Zn4HgSeTe4 (space group I4mm) by hybrid DFT (HSE06) -> density of states within about 0.2 eV of the Fermi energy 0.190 states/eV per atom